Calculations on the etch step (*CH2)(*O)2SiF + HCl(g) → (*O)2SiClF + *CH3 (HCl breaking the Si-C back bond; CH2 in place of one of the site's O neighbours) on α-cristobalite SiO₂(101) with 4.9 single Si-OH groups per nm² (1.63 nm² surface cell) with ωB97M-V//r2SCAN+rVV10 with a CCSD(T) cluster correction (remark: r2SCAN+rVV10 missed its lab check on barriers) yield an activation barrier (from the adsorbed state) of 2.60 eV, a transition-state energy (relative to the separated reactants) of 2.17 eV and a reverse barrier of 1.93 eV.
Calculations on the gas-phase reaction Al(CH3CH(CH3)O)(N(CH3)2)2 → Al(N(CH3)2)2 + CH3CH(CH3)O with a collision-limit estimate on CCSD(T)//PBE0-D3(BJ) with Lindemann falloff (remark: not checked against measurements) yield a log10 of an upper bound on the rate constant in s⁻¹ (300 °C, in 100 Pa of N2) of -25.0.
With r2SCAN, we obtain for polar orthorhombic HfO₂ with both Sn substitution (3.12% of cation sites) and uncompensated O-site vacancies (1.56% of O sites) (zero pressure, single Hf₃₁SnO₆₃ SQS realization, uniform (no nucleation or domain walls) switching via Pbcm with through-plane O displacement past the cations) (remark: not checked against measurements) a switching barrier of 169.1 meV per formula unit, an energy of the reversed state relative to the start, with the dopants left in place of 0.0 meV per formula unit and a spontaneous polarization (half the charge switched along c) of 68.8 μC/cm².
Calculations on Mo(CO)6 adsorbed on a full inhibitor layer of bis(dimethylamino)dimethylsilane (bound by SiMe2(NMe2)2 → SiC4H12N* + C2H6N*; 1.3 per nm²) on bare W(110) (1.48 nm² cell, gas at 10 Pa) with transition-state theory on r2SCAN+rVV10 (remark: not checked against measurements; it binds more strongly between the inhibitors; with estimated vibrations) yield a log10 of the equilibrium fractional coverage by the intact molecule, ignoring reactions (250 °C) of -9.0.
With r2SCAN+rVV10, we obtain for pseudomorphic Au on a WSe₂ monolayer (remark: this method missed its lab check on wetting) an energy per atom to add monolayer 1 from the unstrained bulk metal (negative if it wets) of 1.50 eV, an energy per atom to add monolayer 2 from the unstrained bulk metal of 0.15 eV, an energy per atom to add monolayer 3 from the unstrained bulk metal of -0.01 eV, a change in surface energy from the first monolayer, against the bulk metal of 2.55 J/m² and a binding energy per atom of the first monolayer against free atoms (positive if bound) of 2.32 eV.
With B2GP-PLYP-D3(BJ)//ωB97X-D3(BJ), we obtain for the gas-phase dissociation ReOCl → ReCl + O (remark: not checked against measurements; a ground state's spin is unsure) a bond dissociation energy at 0 K of 6.83 eV.
Calculations on the etch step *PH + HI(g) → I (on 1 P) + *PH-H (HI splitting its H-I bond) on InP(100)-(2×2), ending in P dimers with one H each (1.39 nm² cell) with rev-vdW-DF2//r2SCAN+rVV10 (remark: not checked against measurements) yield an adsorption energy before reaction (negative if bound) of -0.31 eV and a reaction energy (from the separated reactants to the product) of 0.36 eV.
Calculations on a free-standing (001) film of 6 cation layers cut from polar orthorhombic (Pca21) ZrO2 (polar axis c, 1×2 cell, with 2 × (OH⁻ added on the positive face and H⁺ added on the negative face), doped with 1 Al for Zr and 1 interstitial H per 53 Å² cell, dopants in the outermost cation layer at the polarization's positive face) with r2SCAN+rVV10 (remark: not checked against measurements; sensitive to the arrangement of H) yield a change on doping in the vacuum-level step (polarization's positive face minus polarization's negative face) of -0.27 eV.
Calculations on the gas-phase dissociative electron attachment e⁻ + SiH2(OEt) → SiH(OEt)⁻ + H with PBE0-D3(BJ)//ωB97X-D3(BJ) (remark: not checked against measurements) yield a thermochemical threshold energy at 0 K of 1.89 eV.
Calculations on ClF3 adsorbed on amorphous HfO2 with 6.7 OH per nm² (coverage 0.84 per nm², intact) with r2SCAN+rVV10 (remark: not checked against measurements; one small patch, and a learned potential made the glass; at best metastable, as a reacted form is lower in r2SCAN+rVV10) yield an adsorption energy (negative if bound) of -1.45 eV.
With r2SCAN + a Boltzmann size-effect model, we obtain for theta-TaN (P-6m2) ((10-11) top surface, current along [-12-10], single crystal with fully diffuse surfaces) (remark: not checked against measurements; its bulk resistivity comes from a calculation that missed its lab check) a thin-film resistivity at 295 K (5 nm thick) of 173 μΩ cm, a thin-film resistivity at 295 K (10 nm thick) of 111 μΩ cm and a thin-film resistivity at 295 K (20 nm thick) of 74.7 μΩ cm.
Calculations on the reaction C3H9OSi* + H* → C3H10OSi at a full inhibitor layer of (dimethylamino)trimethylsilane (bound by SiMe3(NMe2) + H* → SiC3H9* + C2H7N; 3.4 per nm²) on amorphous InGaZnO4 with 6.9 OH per nm² (1.16 nm² cell) with r2SCAN+rVV10 (remark: this method missed its lab check on layers' densities and losses; one patch of a glass that a learned potential made; the saddle may be that of another motion; the slab has a lower form) yield an activation barrier of 1.59 eV.
Calculations on heavily doped InGaZnO₄ (R3m) in which 1.4×10²¹ silicon atoms per cm³ replace 11.1% of the gallium atoms (layered Ga/Zn ordering, periodically repeated neutral impurities, r2SCAN lattice of the pure host crystal, spin-orbit coupling not included) with TASK on r2SCAN geometries (remark: the same calculation in HSE06 missed its lab check) yield a Fermi level above the valence band edge of 3.895 eV, a rise of the absorption edge of 1.240 eV, an optical effective mass of the electrons of 0.479 m_e and a unscreened plasma energy of 1.98 eV.
Calculations on the gas-phase dissociative ionization e⁻ + SiMeCl3 → SiMeCl2 + Cl⁺ + 2 e⁻ with r2SCAN-D4//ωB97X-D3(BJ) (remark: not checked against measurements) yield a thermochemical threshold energy at 0 K of 17.71 eV.
Calculations on the reaction SiHN(CH3)2* → N(CH3)2* + SiH* on Ni-terminated δ-Ni2Si(100) (axes b < a < c) with harmonic transition-state theory on rev-vdW-DF2 (remark: this method missed its lab check on barriers) yield a log10 of the forward rate constant in s⁻¹ (200 °C) of 1.3, a log10 of the forward rate constant in s⁻¹ (300 °C) of 3.3, a log10 of the forward rate constant in s⁻¹ (400 °C) of 4.7 and a log10 of the backward rate constant in s⁻¹ (300 °C, per site at unit coverages) of 7.1.
With ωB97M-V//ωB97X-D3(BJ), we obtain for the gas-phase ion-pair formation e⁻ + MoCl4(NEtMe) → MoCl3(NEtMe)⁺ + Cl⁻ + e⁻ (remark: not checked against measurements) a thermochemical threshold energy at 0 K of 6.21 eV.